Crystal & Symmetry & Case & Theory & Remark & Result \\
\hline
dissociation of adsorbed CH$_{2}$C(O)CHCC into adsorbed CHC(O)CHCC and H on the Al/Ru-terminated RuAl(110) surface & - & - & RPBE//rev-vdW-DF2 & not checked against measurements & energy change of the surface reaction, each species adsorbed on its own 0.20 eV \\
a-In–Ga–Zn–O with cation ratio In:Ga:Zn = 1:4:1 & - & O atom (neighbours Ga at 1.81 Å (which has 4 O), Ga at 1.86 Å (5 O), In at 2.38 Å (6 O)), quenched, defect-free, sample ID 8, 1 eV broadening applied, energy calibrant: measured ZnO peak & r2SCAN with half a core hole & not checked against measurements; a learned potential made the glass & O K-edge absorption intensity at the top of peak 1 of 3 (as a cross section) 1.23 Mb; O K-edge absorption cross section at the 2nd of 3 peaks 1.02 Mb; absolute height of the 3rd of 3 oxygen K-edge absorption peaks 0.66 Mb \\
adsorbate-free Mo(110) & - & band of the rock of CH3 bonded to Al and Mo (the lower in wavenumber of 2 such; one mode per cell) at the reacting site after the step AlHMe2 → AlMe2* + H*, 1.1 nm² per periodic cell & r2SCAN+rVV10 & the product may have lower forms & contrib. of named motion to band 75 % \\
bare buckled-dimer Ge(100)-p(2×2) surface & - & band of the C-C stretch of CH3 bonded to C (mixed with the N-C stretch of CH2 bonded to C and N; the 3rd highest in wavenumber of 3 such; one mode per cell) at the reacting site after the step Hf(NEtMe)4 → Hf(NEtMe)3* + NEtMe*, 1.3 nm² per periodic cell & DFT (PBEsol) & another conformer than in r2SCAN+rVV10; the product may have lower forms & average interatomic distance in the bonds that stretch 1.522 Å \\
polar orthorhombic (Pca21) ZrO$_{2}$ with Sr on 6.25% of the cation sites and Nb on 12.5% of the cation sites & - & fully relaxed Zr$_{26}$Nb$_{4}$Sr$_{2}$O$_{64}$ supercell, one special quasi-random structure & HSE06 hybrid DFT & - & mean static dielectric constant at fixed strain 31.2; static dielectric constant for E ∥ a (long axis), clamped cell 22.8; static dielectric tensor component ε$_{22}$ at constant strain 35.5; static relative permittivity ε$_{r}$ along the polar c-axis at constant strain 35.4 \\
hydroxylated m-HfO$_{2}$($\bar{1}$11) termination (per nm²: 2.3 terminal OH, 2.3 μ-OH, 2.3 H$_{2}$O) & - & F atom (bonded to Hf of the surface; accepting an H bond from O) of reacted XeF2 (split into Xe (with no bond to the surface) and 2 × F (on Hf)), θ = 0.76 nm⁻² & r2SCAN on r2SCAN+rVV10 geometries & other products may be lower & ground-state q$_{Bader}$(F) -0.76 e; Bader charge on F in the core-hole state, including the charge of the hole 0.01 e; screening electrons gained by the adsorbate with the core hole (Bader count, which overstates charge transfer) 0.22 \\
α-gallium nitride & - & pair made of Be incorporated on the Ga sublattice and Mn incorporated on the Ga sublattice, charge -1, spin 2, about Cs symmetry, nucleus: Be with 4 N at 1.82 to 1.83 Å, part of the defect, 3.13 Å from the atom with the most spin & PBEsol on HSE06 geometries & - & isotropic ⁹Be HFCC a$_{iso}$ -0.85 MHz; ⁹Be dipolar HFC constant A$_{dip}$ (A∥ = A$_{iso}$ + 2A_dip) -0.35 MHz; C$_{Q}$(⁹Be) 0.11 MHz; net spin within the atom's Voronoi cell 0.015 electrons \\
zinc-blende GaAs & F-43m & O on As's site next to a vacancy of Ga, net spin 1 μB at charge -1 and 0 μB at charge -2 & DD-r2SCAN & - & trap level E$_{t}$ − E$_{v}$ (2-/-) 0.52 eV; trap depth E$_{c}$ − E$_{t}$ (2-/-) 0.83 eV \\